{"formula": "RbGeIO6", "sg": "P312", "xc": "r²SCAN+rVV10", "cell volume per atom [Å³/atom]": 15.4}
{"formula": "Sc2Mg2Ag", "sg": "I4/mmm", "xc": "isotropic Eliashberg theory in r²SCAN", "isotropic Eliashberg Tc (r2SCAN) [K]": 0.1}